We ran ωB97M-V/SMD//B3LYP-D4 with no outer waters on aqueous [Co(C5H7NO4)(H2O)3] (octahedral, quartet, ligand bound by 1 amine N and 2 carboxyl O; ligand, in any protonation state: L-glutamate) and found that its intrinsic atomic orbital charge on Co is 1.39 e, its intrinsic atomic orbital charge on the L-glutamate ligand is -1.62 e, its mean intrinsic atomic orbital charge per water ligand is 0.08 e, its intrinsic atomic orbital charge on the most positive H is 0.431 e and its spin population on Co is 2.77. We ran r²SCAN on an O atom (bonded to 4 Zn; 3.21 Å from the defect) at interstitial H (charge +1; as a hydroxyl; nearest metals Zn at 2.4 Å, Zn at 2.5 Å, Zn at 2.5 Å, Zn at 2.6 Å and Zn at 2.6 Å) in amorphous In-Zn oxide (In:Zn = 1:5) (remark: not checked against measurements; a learned potential made the glass; includes a lasting rearrangement of the glass; without the cell's charged background, about 0.2 eV higher per unit of positive charge; with the core hole its sign may differ) and found that its initial-state O 1s binding-energy shift (relative to its element's mean in the defect-free film) is 0.41 eV and its initial-state O 1s binding-energy shift (relative to the same atom without the defect) is 0.21 eV.